Simulation summary

[one-shot HSE06 on r2SCAN+rVV10 orbitals and geometries] a free-standing (100) film of 6 cation layers cut from monoclinic (P21/c) ZrO2, with 1 H2O taken up on each face per 28 Å² cell (remark: not checked against measurements): E_rel w.r.t. monoclinic P21/c bulk and H2O(g) at 0 K = 202.9 meV per cation
[one-shot HSE06 on r2SCAN+rVV10 orbitals and geometries] slab model of the antipolar orthorhombic Pbca HfO2 (011) surface (free-standing, 8 cation layers), planes indexed using lattice constants 10.0, 5.2, 5.0 Å, after adsorption of 3 H2O on each face of the 72 Å² cell (remark: not checked against measurements): E_rel w.r.t. monoclinic P21/c bulk and H2O(g) at 0 K = 195.3 meV per cation, E(parent bulk) − E(monoclinic P21/c bulk) = 56.9 meV per cation
[r2SCAN+rVV10] unsupported (-111) nanosheet comprising 5 cationic layers of m-Hf0.5Zr0.5O2 (P21/c), layered Hf/Zr ordering, 4 adsorbed H2O per face, 44 Å² surface cell (remark: not checked against measurements): E_rel w.r.t. monoclinic P21/c bulk and H2O(g) at 0 K = -109.1 meV per cation